Calculated properties

| compound | space group | system | method | result | observed |
|---|---|---|---|---|---|
| tantalum niobium carbide (Ta2NbC3) | P-3m1 | (10-10) surface plane, d_slab = 11.0 Å | PET-MAD-S 1.6 (machine-learned potential) | γ_surf 3.61 J/m2 | - |
| Bi8TeSe3 | P3m1 | Sb substituting for Bi (site 6 of 8), 1 in 32 | DFT-LDA | N(E) within ~0.4 eV of EF 0.444 states/eV per atom | - |
| yttrium oxide (Y2O3) | Pbcn | - | r²SCAN | mass density 5.320 g/cc; average nearest-neighbor distance 2.235 Å; unit-cell edge length a 8.323 Å; b-axis length 5.763 Å; lattice parameter c 5.878 Å; average distance between Y and its 6 nearest neighbours 2.296 Å | Y2O3 (cubic, Ia-3): density = 5.03 g/cm³ (theoretical density) |
| thorium ruthenium boride (ThRu2B2) | Fddd | (0 0 1) surface plane, d_slab = 5.0 Å | GGA-PBEsol | theoretical energy gap 0.00 eV | - |
| delta-GaSe | P63mc | 2D slab, number of layers: 2 | r2SCAN+D3(BJ) | ionization potential 5.68 eV | GaSe (phase not stated): ionisation energy = 5.4 eV |
| orthorhombic CaCl2 | Pnnm | (010) surface, 6.5 Å film | GGA-PBE | ionization potential 7.80 eV | - |
| Ga4Al2N5P | P3m1 | neutral Al vacancy (site 2 of 2), 36-atom cell, from the pure elements | GGA-PBE | defect formation energy 6.36 eV | - |
| Ga2TeSe | P3m1 | - | PBE+D3(BJ) | enthalpy of formation -0.41 eV/atom | - |
| rock-salt SrSe | Fm-3m | - | GGA-PBEsol | direction-averaged optical dielectric constant 5.413; long-wavelength index of refraction (isotropic average) 2.326; birefringence (ne − no) 0.000 | electronic permittivity = 4.8 (rock-salt), refractive index = 2.22 (at 589 nm) |
| Ag3In intermetallic | Cmmm | Pt_{Ag} (site 2 of 2), doped at 1 in 24, biaxially strained by +0.5% in the (110) plane | PW91 | N(E) within ~0.4 eV of EF 0.300 states/eV per atom | - |
| 1T-PdTe2 | - | (10-10) surface plane, d_slab = 17.5 Å | GGA-PBEsol | average nearest-neighbor distance 2.657 Å; film thickness (nucleus to nucleus) 16.08 Å; shortest interatomic distance 2.643 Å | - |
| Li4NF | I41/a | V_{N}^{0}, calculated in a cell of 24 atoms | PBE+D3(BJ) | theoretical largest gap near EF 0.617 eV; theoretical HOMO-LUMO gap 0.000 eV | - |
| fct FePt | - | (1 1 0) surface plane, d_slab = 11.4 Å | GGA-PBEsol | E_vac − EF 5.03 eV | - |
| hafnium niobium tungsten carbide (HfNbW2C3) | R3m | V_{W}^{0} (6-fold site), relative to the pure elements, supercell of 28 atoms | r²SCAN | defect formation energy 2.73 eV | - |
| GaAl7 intermetallic | Cmmm | Sn_{Ga}, sublattice concentration 1/4 | GGA-PBEsol | unit-cell edge length a 8.268 Å; b-axis length 11.33 Å; lattice parameter c 2.833 Å; average bond length at the dopant site (12 nearest neighbors) 2.949 Å; relative change in mean atomic volume 1.899 % | - |
| iridium oxide (IrO2) | P42/mnm | (1 0 0) surface plane, d_slab = 11.4 Å | r2SCAN+D3(BJ) | γ_surf 2.65 J/m2 | - |